DFT results

When threefold oxygen vacancy next to the dopant in Mg-doped HfO2 at Δμ(O) = −3 eV is calculated with hybrid DFT (HSE06) (remark: Fermi level 2 eV below the conduction edge), the ΔE_form is 2.04 eV.